Crystal & Space group & System & Theory & Remark & Result & expt. \\
\hline
Fe5Pt3Pd2 & #123 & - & PBEsol & - & bulk modulus B 219 GPa & - \\
TiCoNi2Al2 (010) surface & #65 & slab thickness = 18.6 Å & HSE06 & - & work function 4.96 eV & - \\
Ba2PtPd (010) surface & #11 & slab thickness = 6.9 Å & PBEsol & - & surface energy per unit area 0.68 J/m2 & - \\
ordered CoGa0.25Al0.75 & #47 & - & rev-vdW-DF2 & - & N(E) within ~0.4 eV of EF 0.533 states/eV per atom & - \\
NbAu2Zn3 & #123 & neutral Nb vacancy, supercell size: 24 atoms & HSE06 & - & N(E) within ~0.4 eV of EF 0.385 states/eV per atom & - \\
InAu5Sb2 & #11 & - & HSE06 & - & N(E) within ~0.4 eV of EF 0.294 states/eV per atom & - \\
L10 VIr (101) surface & #123 & slab thickness = 4.4 Å & PBEsol & doubtful & N(E) within ~0.2 eV of EF 1.158 states/eV per atom & - \\
TlSbP2S6 & #4 & Br replacing S (site 4 of 6), 1/24 substitution & r2SCAN & - & ΔE_sub 0.98 eV & - \\
Pd5CuSe8 & #119 & neutral interstitial C, 28-site supercell, all Δμ = 0 relative to the elemental phases & HSE06 & doubtful: it includes the strain energy of another functional's geometry & formation energy 3.76 eV & - \\
Ta2Mo & P4/nmm & (001) surface, 9.8 Å film & PBEsol+DMFT & - & maximum dynamically screened moment of a d shell in the paramagnetic state 0.036 Bohr magnetons; largest instantaneous d-electron local moment 1.748 Bohr magnetons; quasiparticle mass enhancement 1.026 & - \\
chalcopyrite silver aluminum telluride & - & Hg replacing Al, 1/8 substitution & HSE06 & - & calculated max. energy gap near EF 1.877 eV; calculated HOMO-LUMO energy gap ΔEHL 0.000 eV & undoped AgAlTe2 (chalcopyrite, I-42d): band gap = 2.27 eV (direct) \\
GaSBr & Pmn21 & - & M05-2X & - & calculated max. energy gap near EF 6.158 eV; calculated HOMO-LUMO energy gap ΔEHL 6.158 eV & - \\